Computed values

rhombohedral CdSiN2 in R3m, under 4 GPa pressure | MACE-MPA-0 (machine-learned potential) | cell volume per atom: 12.2 Å^3/atom